{"compound": "pristine (110) surface of rutile GeO₂", "system": "ordered monolayer of the sulfonic acid C6H6O3S (R-SO3H → RSO3* + H*, R = phenyl, H* on a surface anion), coverage 4.2 molecules nm⁻², 3 per surface cell", "method": "optB88-vdW on rev-vdW-DF2 geometries", "remark": "not checked against measurements; sensitive to the slab's thickness; not every molecule is bonded to the surface; protons moved, so the layer isn't quite the equation's product", "reaction energy per molecule relative to the uncoated surface and gas-phase molecules (negative = favorable) [eV]": -2.23}
{"compound": "3C-silicon carbide", "space_group": "F-43m", "system": "Rh at the Si position (Rh_Si), 3C polytype, charge 0, spin 1/2, about C3v symmetry, nucleus: C with 4 Si at 1.88 to 1.89 Å, 4.76 Å from the atom with the most spin, mean of 3 alike", "method": "PBEsol on HSE06 geometries", "isotropic HFCC for ¹³C [MHz]": 10.1, "anisotropic ¹³C HFC A_aniso (A∥ = A_iso + 2A_aniso) [MHz]": 1.20, "Voronoi spin population of the atom [electrons]": 0.012}
{"compound": "bare Ir(111)", "system": "ordered monolayer of the carboxylic acid C3H6O2 (R-COOH → RCOO* + ½ H2, R = ethyl), 5.24 molecules per nm², 1 per cell", "method": "r2SCAN+rVV10 on rev-vdW-DF2 geometries", "remark": "not checked against measurements", "substrate workfunction (WF) before SAM deposition [eV]": 5.64}
{"compound": "wurtzite aluminum nitride", "space_group": "P6₃mc", "system": "Ge at the Al position complexed with Y at the Al position (Ge_Al–Y_Al), charge 0, spin 1/2, about C1 symmetry, nucleus: N with 3 Al at 1.87 to 1.91 Å and 1 Ge at 1.96 Å, 1.96 Å from the atom with the most spin", "method": "r2SCAN on HSE06 geometries", "remark": "this charge is never the stable one", "¹⁴N nuclear quadrupole coupling constant [MHz]": 1.63, "Voronoi spin population of the atom [electrons]": 0.112}
{"compound": "gas-phase dissociative ionization e⁻ + YCl3(NCMe) → YCl2(NCMe)⁺ + Cl + 2 e⁻", "system": "NCMe: acetonitrile", "method": "CCSD(T)//ωB97X-D3(BJ)", "remark": "not checked against measurements", "reaction threshold energy from thermochemistry at 0 K [eV]": 10.93}
{"compound": "perovskite CaTiO₃:Pb (6 Pb_Ca per 8 f.u.)", "system": "disorder represented by one SQS, zero external stress, Pmm2 space group, a ≤ b ≤ c in pseudocubic notation", "method": "DFT (PBEsol)", "remark": "not checked against measurements; functionals give different forms of the perovskite cell; the cell is polar, so this may be a frozen ferroelectric's response; includes local shifts around the defects", "P_ion (formal charges) [μC/cm²]": 76.4}
{"compound": "the reaction Ru(Me-amd)2* + H* → Ru(Me-amd)* + HMe-amd* on Al/Ru-terminated RuAl(110)", "system": "HMe-amd: N,N'-dimethylacetamidine, Me-amd: N,N'-dimethylacetamidinate", "method": "harmonic transition-state theory on optB88-vdW//rev-vdW-DF2", "remark": "the same calculation in rev-vdW-DF2 missed its lab check on barriers; the saddle is only one stage's, and another may be higher; the barrier may be far too high, as the path may not begin at the reactant's lowest pose; DFT didn't follow the whole path", "log10 of the forward rate coefficient in s⁻¹ per surface site at 200 °C, for unit coverages of the reactants": -10.7, "log10 of the forward rate coefficient in s⁻¹ per surface site at 300 °C, for unit coverages of the reactants": -6.4, "log10 of the forward rate coefficient in s⁻¹ per surface site at 400 °C, for unit coverages of the reactants": -3.4, "log10 of the reverse reaction rate per site in s⁻¹ at unit coverages and 300 °C": -0.9}
{"compound": "amorphous indium-zinc oxide (1:3 In:Zn)", "system": "O atom (bonded to 1 In and 3 Zn; 3.87 Å from the defect) at interstitial H (charge +1; as a hydroxyl; nearest metals Zn at 2.4 Å, Zn at 2.5 Å, Zn at 2.7 Å, In at 2.8 Å and Zn at 3.0 Å)", "method": "HSE06 on r2SCAN geometries", "remark": "such values missed their lab check; a learned potential made the glass", "NQCC C_Q for ¹⁷O [MHz]": 0.74}
{"compound": "OH-terminated α-cristobalite SiO₂(101) with 4.9 OH nm⁻² as single silanols", "system": "reaction Zn-O-H* + AlMe3 → Zn-O-AlMe2* + CH4 (next cycle's ligand exchange; following O-H* + ZnMe2 → O-ZnMe* + CH4 and then O-ZnMe* + H2O → O-Zn(OH)* + CH4; the grafted Zn is bonded to one O and one OH of the surface), cell area 1.63 nm²", "method": "transition-state theory on HSE06-D3(BJ)//r2SCAN+rVV10 with a ωB97M-V cluster correction", "remark": "r2SCAN+rVV10 missed its lab check on barriers", "log10 surface reaction rate constant (s⁻¹, from the adsorbed state, 100 °C)": -2.4, "log10 surface reaction rate constant (s⁻¹, from the adsorbed state, 200 °C)": 1.0, "log10 surface reaction rate constant (s⁻¹, from the adsorbed state, 300 °C)": 3.3, "log10 surface reaction rate constant (s⁻¹, from the adsorbed state, 400 °C)": 4.8}
{"compound": "reaction Al(Me-amd)Cl2* → AlCl2* + Me-amd* on Al/Cu-terminated η2-CuAl(001) (axes b < c < a)", "system": "Me-amd: N,N'-dimethylacetamidinate", "method": "r2SCAN+rVV10//rev-vdW-DF2", "remark": "the same calculation in rev-vdW-DF2 missed its lab check", "Ea from the adsorbed reactant [eV]": 0.25, "transition-state energy referenced to the vapor-phase reactant [eV]": -1.94}
{"compound": "H/Si(110) (H-capped everywhere but the reacting site)", "system": "band of the Si-H stretch of SiH bonded to three Si (the higher in wavenumber of 2 such; 3 modes per cell) at the reacting site after the step GaCl3(g) → GaCl2* + Cl* (at two bonded surface atoms (bare Si and bare Si)), 1.3 nm² surface cell", "method": "rev-vdW-DF2", "remark": "not checked against measurements; the product may have lower forms", "integrated IR absorption intensity per cell, polarised along the surface normal [km/mol]": 10}
{"compound": "tin dioxide", "space_group": "P4₂/mnm", "system": "(101) cleavage, rutile-type, interlayer spacing 1.03 Å at the cleavage plane, O as the top layer of each surface", "method": "r2SCAN meta-GGA", "remark": "not checked against measurements", "work of cleavage into two relaxed (1×1) surfaces [J/m^2]": 3.46, "rigid decohesion energy (sum over both surfaces, no relaxation) [J/m^2]": 4.22, "peak tensile stress in unrelaxed cleavage [GPa]": 35.6, "critical opening δc at peak cohesive stress [Å]": 0.45, "unrelaxed cleavage energy per broken bond [eV]": 1.80}
{"compound": "AlAs (F-43m) with 6.25% of the As atoms replaced by O (1.4×10²¹ cm⁻³)", "system": "periodic dopant array, charge state q = 0, cell fixed to the undoped r2SCAN lattice, local symmetry 3m, no SOC", "method": "TASK on r2SCAN geometries", "remark": "not checked against measurements; other states lie between the host-like edges", "calculated doping-induced band gap change between the host-like band edges [eV]": 0.137}
{"compound": "rock-salt magnesium oxide", "system": "N at the O position complexed with the O vacancy (N_O–V_O), charge +2, spin 1/2, about C2 symmetry, nucleus: N with 6 Mg at 2.07 to 2.22 Å, part of the defect and with the most spin", "method": "r2SCAN on HSE06 geometries", "remark": "in a test radical the isotropic part was over 25% off the all-electron value", "¹⁴N Fermi contact hyperfine constant [MHz]": 35.2, "¹⁴N anisotropic hyperfine constant b (A∥ = a + 2b) [MHz]": 35.4}
{"compound": "reaction Sc(Me-amd)Cp2(g) + 4 SiH2I2(g) → ScSi(s) + 3 SiI2(g) + 6 C2H2(g) + 2 HCN(g) + 13/2 H2(g) + 2 I(g)", "system": "Me-amd: N,N'-dimethylacetamidinate", "method": "RPBE//rev-vdW-DF2", "remark": "this method missed its lab check, putting depositions too far uphill", "reaction energy without zero-point or thermal corrections [eV]": 23.81, "reaction free energy ΔG(T = 200 °C, pi = 1 bar for each gas) [eV]": 12.52, "reaction free energy ΔG(T = 300 °C, pi = 1 bar for each gas) [eV]": 10.47, "reaction free energy ΔG(T = 400 °C, pi = 1 bar for each gas) [eV]": 8.41}
{"compound": "amorphous mixed oxide of indium, gallium and zinc in the atomic proportions 3:2:1", "system": "Ga atom (neighbours O at 1.81, 1.88 and 1.92 Å; H at 1.53 Å; nearest metal Zn at 2.75 Å; 1.53 Å from the defect) at an O vacancy with two H 2.1 and 4.1 Å away (charge +2; as one H on metal and a hydroxyl; the missing O was bonded to 1 In and 2 Ga; the metals nearest to the vacant site are Ga at 2.4 Å, In at 2.5 Å, Ga at 2.6 Å, In at 3.2 Å and In at 3.3 Å)", "method": "r2SCAN ΔSCF", "remark": "not checked against measurements; a learned potential made the glass; without the cell's charged background, about 0.2 eV higher per unit of positive charge", "ΔBE(Ga 2p) relative to the Ga mean in the defect-free film [eV]": 0.09}
{"compound": "an intermediate of the gas-phase ligand exchange Pt(acac)2 + BCl3 → Pt(acac)Cl + BCl2OC(CH3)(CHC(CH3)(O))", "system": "singlet, with both the old and the new bonds; acac: acetylacetonate", "method": "ωB97X-D3(BJ)", "boron–oxygen distance for the bond that the reaction forms [Å]": 1.43, "MBO(B–O) for the bond formed during the reaction": 1.03}
{"compound": "hydroxyl-covered anatase TiO₂(001) with a terminal OH density of 4.7 × 10¹⁴ cm⁻²", "system": "surface Ti atom (bonded to 5 O, and to O of the adsorbate; 1.5 Å below the adsorbate-free surface's top heavy atom) beside the adsorbed product of the step O-Ti(OMe)3* + H2O → O-Ti(OH)(OMe)2* + MeOH (earlier: Ti(OMe)4 monomer binds at O-H and loses OMe as MeOH), adsorption density 0.78 nm⁻²", "method": "r2SCAN+rVV10", "remark": "the real surface's full reconstruction is left out; the product may have lower forms", "d_min(Ti–O) [Å]": 1.90, "d_max(Ti–O) [Å]": 2.03, "distance from surface Ti to the bonded O atom of the adsorbate [Å]": 2.00}
{"compound": "CH₃N(CH)CH₂* dissociation to CH₃N(CH)CH* + H* at the (111) surface of platinum", "method": "harmonic transition-state theory on rev-vdW-DF2", "remark": "this method missed its lab check on barriers", "decadic logarithm of the forward rate coefficient in s⁻¹ at 200 °C": 7.0, "decadic logarithm of the forward rate coefficient in s⁻¹ at 300 °C": 8.0, "decadic logarithm of the forward rate coefficient in s⁻¹ at 400 °C": 8.8, "log10 of the reverse reaction rate per site in s⁻¹ at unit coverages and 300 °C": 7.0}
{"compound": "InSb (F-43m) with Si on 1.56% of the In sites (2.3×10²⁰ cm⁻³)", "system": "periodic array of neutral dopants, at the undoped r2SCAN+rVV10 lattice, site symmetry -43m", "method": "r2SCAN meta-GGA", "remark": "not checked against measurements", "mean NN distance dNN of Si [Å]": 2.650, "shift of Si away from its nominal lattice site [Å]": 0.00, "average nearest-neighbor distance of the replaced atom in the undoped crystal [Å]": 2.824}
{"compound": "an intermediate of the gas-phase reaction Ru(EtCp)(dmpd) + Si(NH2)4 → Ru(dmpd)(NH2) + Si(NH2)3(cyclo[C(CH2CH3)CHCHCHCH])", "system": "singlet, with both the old and the new bonds; second reactant: a molecular model of an amino group; surface modeled: silicon nitride; dmpd: 2,4-dimethylpentadienyl", "method": "r2SCAN-D4//ωB97X-D3(BJ)", "remark": "not checked against measurements", "H(298 K) − ΣH(free reactants, 298 K) [kJ mol⁻¹]": 145.3}
{"compound": "gaseous BCl2(dmae)", "system": "name: dichloro(2-dimethylaminoethoxy)borane", "method": "binary-encounter-Bethe (BEB) theory on G0W0 levels//ωB97X-D3(BJ)", "remark": "not checked against measurements", "Maxwellian EII rate coefficient at kT_e = 2 eV [m³/s]": 4.6e-16, "Maxwellian EII rate coefficient at kT_e = 3 eV [m³/s]": 4.1e-15, "Maxwellian EII rate coefficient at kT_e = 5 eV [m³/s]": 2.9e-14, "Maxwellian EII rate coefficient at kT_e = 10 eV [m³/s]": 1.6e-13}
{"compound": "wurtzite Al₀.₆₇Sc₀.₃₃N alloyed with Zn and Hf at 4.17% and 4.17% of the cation sites, respectively", "system": "zero stress, one Al₂₈Sc₁₆Hf₂Zn₂N₄₈ SQS supercell, best unconstrained minimum-energy path found for switching 48 f.u.", "method": "r2SCAN meta-GGA", "remark": "not checked against measurements", "transition-state energy for polarization switching, relative to the initial polar state [meV per formula unit]": 64.3}
{"compound": "bare Ru(0001) surface", "system": "band of the S-C stretch of CH2 bonded to C and S (one mode per cell) at the reacting site after the step EtSH → SEt* + H* (EtSH dissociates at a bond to H), 1.0 nm² surface cell", "method": "DFT (PBEsol)", "remark": "the product may have lower forms", "average bond length for the stretching mode [Å]": 1.834}
{"compound": "2×1-reconstructed Si(001) with all other surface sites terminated by Cl", "system": "reaction F* + H* → HF(g) (recombinative desorption) at the two atoms of one dimer (Ge-F and Ge-H), cell area 2.36 nm²", "method": "transition-state theory on rev-vdW-DF2//r2SCAN+rVV10", "remark": "r2SCAN+rVV10 missed its lab check on barriers", "log₁₀(k/s⁻¹) for barrier crossing at 400 °C": 2.0, "log₁₀(k/s⁻¹) for barrier crossing at 600 °C": 4.6, "log₁₀(k/s⁻¹) for barrier crossing at 800 °C": 6.3, "log₁₀(k/s⁻¹) for barrier crossing at 1000 °C": 7.4}
{"compound": "amorphous In2O3", "system": "O atom (bonded to 4 In; 3.31 Å from the defect) at an O vacancy (charge 0; the missing O was bonded to 4 In; nearest metals In at 1.7 Å, In at 2.0 Å, In at 2.3 Å, In at 2.7 Å and In at 3.4 Å)", "method": "HSE06 on r2SCAN geometries", "remark": "such values missed their lab check; a learned potential made the glass", "NQCC C_Q for ¹⁷O [MHz]": 2.34}
{"compound": "(0001)-oriented beta-Si₃N₄ with surface concentrations of 6.0 NH₂/nm2 and 6.0 NH/nm2", "system": "reaction N-H* + Sn(tBu)(NMe2)3 → N-Sn(tBu)(NMe2)2* + HNMe2 (first ligand exchange), cell area 1.50 nm²", "method": "r2SCAN+rVV10", "remark": "not checked against measurements; includes a rearrangement after desorption", "energy of desorption of the volatile reaction product [eV]": -0.63}
{"compound": "HfO₂/SiO₂ on a (110)-oriented silicon substrate", "system": "O atom (bonded to 1 Si at 1.62 Å and 1 Hf at 1.95 Å with an angle of 144°; 4.9 Å from the defect's centre; 2.0 Å into the amorphous SiO2 from the SiO2/HfO2 interface nearest the channel's upper face) at an O vacancy (charge 0; 0.6 Å into the amorphous SiO2 from the SiO2/HfO2 interface nearest the channel's upper face) in a stack", "method": "HSE06 hybrid DFT", "remark": "one small model of the interface", "IAO-derived net atomic charge q(O) in the ground state [e]": -0.83}
{"compound": "surface reaction Si₃H₈* → SiH₃SiH₂SiH₂* + H* on the silicon-terminated (111) face of C54-phase TiSi₂ at an initial CH₃ coverage of 10.3 per nm²", "system": "supercell area of 1.36 nm²", "method": "r2SCAN+rVV10//rev-vdW-DF2", "remark": "the same calculation in rev-vdW-DF2 missed its lab check on clean surfaces' barriers; the surface itself rearranges; it may split as it lands; the layer has a lower arrangement that the search missed; the layer rearranges into a lower form than its reference; may include a further rebuilding of the surface; the barrier may be too low, as DFT didn't follow the whole path", "Ea from the adsorbed reactant [eV]": 1.77}
{"compound": "reaction Pt(CH3)3(Cp)* + H* → Pt(CH3)2(Cp)* + CH4* on Si-terminated PtSi(011) (axes b < a < c) precovered with 2.5 H per nm²", "system": "supercell area of 1.58 nm²", "method": "harmonic transition-state theory on RPBE//rev-vdW-DF2", "remark": "may be too fast, as any rise to the separated fragments isn't counted", "log10 of the forward rate coefficient in s⁻¹ per surface site at 200 °C, for unit coverages of the reactants": 1.6, "log10 of the forward rate coefficient in s⁻¹ per surface site at 300 °C, for unit coverages of the reactants": 3.4, "log10 of the forward rate coefficient in s⁻¹ per surface site at 400 °C, for unit coverages of the reactants": 4.8}
{"compound": "amorphous indium-gallium oxide (1:5 In:Ga)", "system": "Ga atom (bonded to 4 O; 3.55 Å from the defect) at an O vacancy (charge +2; the missing O was bonded to 3 Ga; nearest metals Ga at 2.1 Å, Ga at 2.4 Å, Ga at 3.0 Å, Ga at 3.1 Å and Ga at 3.6 Å)", "method": "r2SCAN meta-GGA", "remark": "not checked against measurements; a learned potential made the glass; includes a lasting rearrangement of the glass; without the cell's charged background, about 0.2 eV higher per unit of positive charge; with the core hole its sign may differ", "initial-state Ga 1s core-level shift (CLS) from the mean Ga binding energy in the defect-free film [eV]": -0.07, "change in the atom's initial-state Ga 1s binding energy on introducing the defect [eV]": -0.04}
{"compound": "polar orthorhombic (Pca21) ZrO2 with Y on 12.5% of the cation sites and compensating vacancies on 3.12% of the O sites", "system": "clamped to the polar phase's (111) plane at 0% biaxial strain, in its own lowest orientation, one quasi-random Zr28Y4O62 cell", "method": "r2SCAN+rVV10", "mean Bader charge on Y atoms [e]": 2.26, "mean Bader charge on Zr atoms [e]": 2.68, "mean Bader charge on O atoms [e]": -1.35}